Computed values

Ge$_2$PBr, sheet by optB88-vdW (remark: doubtful) => electron affinity χ 5.49 eV
HfSnS$_4$, sheet by GGA-PBE => electron affinity χ 6.25 eV
ZrSnS$_2$Se$_2$, sheet by HSE => electron affinity χ 6.08 eV
BiSbSTe$_2$, sheet by LDA (remark: doubtful) => electron affinity χ 4.25 eV
Zr$_2$SSe$_3$, sheet by GGA-PBE => electron affinity χ 5.54 eV
Hf$_3$TiS$_8$, sheet by HSE06+D3(BJ) => electron affinity χ 5.30 eV
Sn$_2$SSe$_3$, sheet by GGA-PBE (remark: doubtful) => electron affinity χ 5.10 eV
aluminum oxychloride, sheet, on the lattice of FeOCl by WC => electron affinity χ 2.49 eV
GeSb2SeTe3, sheet, -0.5% uniaxial strain along a shortest lattice vector by GGA-PBE (remark: doubtful) => electron affinity χ 4.65 eV
GaTe, sheet, +1.5% uniaxial strain in its plane, at right angles to a shortest lattice vector by GGA-PBE => electron affinity χ 3.94 eV
As2Se3, sheet by MS2 => electron affinity χ 4.72 eV
germanium phosphide, sheet by LAK => electron affinity χ 3.72 eV
Bi2Ga2As3Br3, sheet, on the lattice of Bi2In2As3Br3 by LDA (remark: doubtful) => electron affinity χ 5.16 eV
WMoS$_4$, sheet, +1% uniaxial strain along a shortest lattice vector by GGA-PBEsol => electron affinity χ 4.06 eV
HfSSe, sheet by HSE06@PBE => electron affinity χ 4.66 eV
tin disulfide, sheet, +1.5% biaxial strain in its plane by PBE0@PBE => electron affinity χ 4.56 eV
Mo$_2$Se$_3$Te, sheet by HSE (remark: doubtful) => electron affinity χ 3.54 eV
Sn$_4$S$_5$Se$_3$, sheet, +1% uniaxial strain in its plane, at right angles to a shortest lattice vector by PW91 (remark: doubtful) => electron affinity χ 5.15 eV
Mo$_2$S$_3$Se, sheet by GGA-PBEsol (remark: doubtful) => electron affinity χ 4.24 eV
zirconium nitride bromide, sheet, -2% biaxial strain in its plane by TPSS => electron affinity χ 4.43 eV
HgZnCl$_4$, sheet, +0.75% uniaxial strain in its plane, at right angles to a shortest lattice vector by GGA-PBE => electron affinity χ 4.99 eV
WSeTe, sheet by MS2 (remark: doubtful) => electron affinity χ 3.89 eV
BiIn$_2$SbTe$_6$, sheet by GGA-PBE (remark: doubtful) => electron affinity χ 5.09 eV
antimony telluride, sheet, +1% biaxial strain in its plane by LDA => electron affinity χ 4.61 eV
Cd$_2$AsI, sheet, on the lattice of Cd2AsBr by LDA (remark: doubtful) => electron affinity χ 3.72 eV
Mo2Se3S, sheet by revPBE (remark: doubtful) => electron affinity χ 4.03 eV
Bi$_4$Te$_3$Se$_3$, sheet by PBEsol+D3 => electron affinity χ 4.96 eV
Sn$_3$PbS$_2$Se$_2$, sheet by GGA-PBEsol (remark: doubtful) => electron affinity χ 3.12 eV
bismuth telluroiodide, sheet, +0.75% biaxial strain in its plane by PBEsol+D3 (remark: doubtful) => electron affinity χ 4.12 eV
Sn$_2$SeTe, sheet by GGA-PBE => electron affinity χ 3.34 eV
SnO, sheet, -1.6% biaxial strain in its plane by GGA-PBEsol => electron affinity χ 3.09 eV
BiInTe3, sheet by HSE06@PBE (remark: doubtful) => electron affinity χ 3.86 eV